Simulation summary

We ran r²SCAN molecular dynamics on one impact of a neutral 25 eV Ar atom on Si(111), with one H on each top Si atom, after 5.2 exchanges per nm² of H for Cl (incident along the normal, aimed at a point 0.1 Å from the highest Si atom, on a line that passes 0.10 Å from H 1.5 Å above the top and 0.10 Å from Si at the top, slab at 0 K, depths below the host's highest atom, negative above it) (remark: one trajectory, not a mean) and found that its instantaneous slab kinetic energy (t = 349.8 fs) is 1.86 eV. When one impact of a neutral 50 eV Ar atom on free monolayer of h-BN (incident at 75° from the normal, on a line that passes 1.94 Å from N at the top and 1.56 Å from B at the top, slab at 0 K, depths below the host's highest atom, negative above it) is calculated with r²SCAN molecular dynamics (remark: one trajectory, not a mean), the instantaneous slab kinetic energy (t = 0.8 fs) is 0.00 eV, the instantaneous slab kinetic energy (t = 5 fs) is 0.00 eV, the instantaneous slab kinetic energy (t = 9.2 fs) is 0.00 eV, the instantaneous slab kinetic energy (t = 13.4 fs) is 0.00 eV, the instantaneous slab kinetic energy (t = 17.6 fs) is 0.00 eV and the instantaneous slab kinetic energy (t = 21.8 fs) is 0.01 eV. We ran r²SCAN molecular dynamics on one impact of a neutral 50 eV Ar atom on α-quartz SiO2(0001) bearing 9.7 nm⁻² geminal silanols, OH-to-F exchanged at 9.7 nm⁻² (incident along the normal, on a line that passes 1.19 Å from F 1.3 Å above the top and 1.39 Å from Si at the top, slab at 0 K, depths below the host's highest atom, negative above it) (remark: one trajectory, not a mean) and found that its instantaneous slab kinetic energy (t = 378.8 fs) is 10.84 eV and its instantaneous slab kinetic energy (t = 420.4 fs) is 9.97 eV. When one impact of a neutral 25 eV Ar atom on adsorbate-free amorphous InGaZnO4 (incident along the normal, aimed at a point 0.1 Å from the middle of the widest gap between the top atoms, on a line that passes 1.13 Å from O 1.8 Å below the top and 1.83 Å from Zn 2.4 Å below the top, slab at 0 K, depths below the host's highest atom, negative above it) is calculated with r²SCAN molecular dynamics (remark: the total energy wasn't well conserved; one trajectory, not a mean; a learned potential made the glass), the instantaneous slab kinetic energy (t = 393.3 fs) is 7.01 eV and the instantaneous slab kinetic energy (t = 435.3 fs) is 6.38 eV. We ran r²SCAN molecular dynamics on one impact of a neutral 15 eV Ar atom on bare germanium (100) with p(2×2) dimer buckling (incident along the normal, aimed at a point 0.1 Å from the middle of the widest gap between the top atoms, on a line that passes 1.88 Å from Ge 1.6 Å below the top and 0.26 Å from Ge 3.0 Å below the top, slab at 0 K, depths below the host's highest atom, negative above it) (remark: one trajectory, not a mean) and found that its instantaneous slab kinetic energy (t = 49.8 fs) is 2.68 eV, its instantaneous slab kinetic energy (t = 67.3 fs) is 6.64 eV, its instantaneous slab kinetic energy (t = 106.3 fs) is 6.00 eV, its instantaneous slab kinetic energy (t = 124.3 fs) is 4.85 eV, its instantaneous slab kinetic energy (t = 142.3 fs) is 3.51 eV and its instantaneous slab kinetic energy (t = 178.3 fs) is 1.61 eV. We ran r²SCAN molecular dynamics on one impact of a neutral 25 eV Kr atom on bare Cu(111) (incident along the normal, on a line that passes 0.71 Å from Cu at the top and 1.90 Å from Cu at the top, slab at 0 K, depths below the host's highest atom, negative above it) (remark: one trajectory, not a mean) and found that its instantaneous slab kinetic energy (t = 1.3 fs) is 0.00 eV, its instantaneous slab kinetic energy (t = 9.8 fs) is 0.00 eV, its instantaneous slab kinetic energy (t = 18.4 fs) is 0.00 eV, its instantaneous slab kinetic energy (t = 27.1 fs) is 0.01 eV, its instantaneous slab kinetic energy (t = 36.3 fs) is 0.88 eV and its instantaneous slab kinetic energy (t = 40.8 fs) is 4.67 eV. We ran r²SCAN molecular dynamics on one impact of a neutral 25 eV Ar atom on bare TiN(100) (incident along the normal, aimed at a point 0.1 Å from the highest Ti atom, on a line that passes 0.10 Å from Ti 0.2 Å below the top and 0.10 Å from N 2.2 Å below the top, slab at 0 K, depths below the host's highest atom, negative above it) (remark: one trajectory, not a mean) and found that its instantaneous slab kinetic energy (t = 46.1 fs) is 6.79 eV, its instantaneous slab kinetic energy (t = 63.2 fs) is 8.23 eV, its instantaneous slab kinetic energy (t = 81.1 fs) is 9.94 eV, its instantaneous slab kinetic energy (t = 97.6 fs) is 12.17 eV, its instantaneous slab kinetic energy (t = 114.8 fs) is 9.79 eV and its instantaneous slab kinetic energy (t = 131.7 fs) is 8.36 eV. We ran r²SCAN molecular dynamics on one impact of a neutral 25 eV Kr atom on fluorinated monoclinic HfO2(-111), with 18.3 F per nm² (incident along the normal, on a line that passes 1.14 Å from F 1.0 Å above the top and 1.30 Å from Hf 0.5 Å below the top, slab at 0 K, depths below the host's highest atom, negative above it) (remark: the total energy wasn't well conserved; one trajectory, not a mean) and found that its instantaneous slab kinetic energy (t = 295.8 fs) is 8.16 eV. We ran r²SCAN molecular dynamics on one impact of a neutral 25 eV Xe atom on p(2×1)-O/Mo(110) with O at 0.5 ML in 3-fold hollow sites (incident along the normal, on a line that passes 0.97 Å from Mo 0.1 Å below the top and 1.70 Å from Mo at the top, slab at 0 K, depths below the host's highest atom, negative above it) (remark: one trajectory, not a mean) and found that its instantaneous slab kinetic energy (t = 1.3 fs) is 0.00 eV, its instantaneous slab kinetic energy (t = 11.6 fs) is 0.00 eV, its instantaneous slab kinetic energy (t = 22.3 fs) is 0.00 eV, its instantaneous slab kinetic energy (t = 33.1 fs) is 0.04 eV, its instantaneous slab kinetic energy (t = 44.3 fs) is 0.33 eV and its instantaneous slab kinetic energy (t = 52.2 fs) is 2.96 eV. When one impact of a neutral 50 eV Ar atom on bare p(2×2)-reconstructed Si0.5Ge0.5(100) surface with buckled dimers (incident at 55° from the normal, on a line that passes 1.65 Å from Ge at the top and 1.99 Å from Ge 1.5 Å below the top, slab at 0 K, depths below the host's highest atom, negative above it) is calculated with r²SCAN molecular dynamics (remark: one trajectory, not a mean), the instantaneous slab kinetic energy (t = 26.7 fs) is 1.68 eV, the instantaneous slab kinetic energy (t = 31.1 fs) is 2.01 eV, the instantaneous slab kinetic energy (t = 42.9 fs) is 3.53 eV, the instantaneous slab kinetic energy (t = 50.1 fs) is 8.47 eV, the instantaneous slab kinetic energy (t = 75.9 fs) is 8.50 eV and the instantaneous slab kinetic energy (t = 96.2 fs) is 8.04 eV. We ran r²SCAN molecular dynamics on one impact of a neutral 25 eV Ne atom on bare (0001) surface of β-Si3N4 in a reconstructed form (incident along the normal, aimed at a point 0.1 Å from the highest Si atom, on a line that passes 0.10 Å from Si 0.6 Å below the top and 1.66 Å from N at the top, slab at 0 K, depths below the host's highest atom, negative above it) (remark: one trajectory, not a mean) and found that its instantaneous slab kinetic energy (t = 35.7 fs) is 8.62 eV, its instantaneous slab kinetic energy (t = 45.1 fs) is 5.75 eV, its instantaneous slab kinetic energy (t = 54.4 fs) is 5.03 eV, its instantaneous slab kinetic energy (t = 94.8 fs) is 7.74 eV and its instantaneous slab kinetic energy (t = 176.5 fs) is 4.90 eV. When one impact of a neutral 25 eV Ar atom on adsorbate-free amorphous Al2O3 (incident along the normal, aimed at a point 0.1 Å from the middle of the widest gap between the top atoms, on a line that passes 0.60 Å from O 1.6 Å below the top and 1.78 Å from Al 1.7 Å below the top, slab at 0 K, depths below the host's highest atom, negative above it) is calculated with r²SCAN molecular dynamics (remark: the total energy wasn't well conserved; one trajectory, not a mean; a learned potential made the glass), the instantaneous slab kinetic energy (t = 45.1 fs) is 8.48 eV, the instantaneous slab kinetic energy (t = 86.9 fs) is 9.97 eV, the instantaneous slab kinetic energy (t = 137.7 fs) is 8.29 eV, the instantaneous slab kinetic energy (t = 173.8 fs) is 9.47 eV, the instantaneous slab kinetic energy (t = 189.9 fs) is 9.57 eV and the instantaneous slab kinetic energy (t = 221.6 fs) is 8.32 eV.